First-principles data

## orthorhombic Ga2SnO4 (Ama2, #40), (100) surface, outermost layer half a plane of SnO, subsurface O
r²SCAN results
tensile surface stress τ averaged over in-plane directions: 0.1 N/m

## rhombohedral NaErS2 (R-3m, #166), Na_{i} defect
r2SCAN with HSE06 band edges results
remark: 4f levels left out
(+1/0) CTL above the VBM: 3.20 eV
(+1/0) CTL below the CBM: 0.05 eV

## monoclinic Ni5Pt2 (C2/m, #12), (100) surface, outermost layer Ni, subsurface Ni and Ni and, on the other side, outermost layer Ni, subsurface Ni and Pt
r²SCAN results
averaged surface energy E_surf: 2.43 J m⁻²
half the trace of the mean surface stress tensor (tensile positive): 1.5 N/m

## zircon-type ZrSiO4, Al_{Si}–H_{i} center
PBE0 results
(+1/0) CTL above the VBM: 0.64 eV
(0/−2) CTL above the VBM: 5.59 eV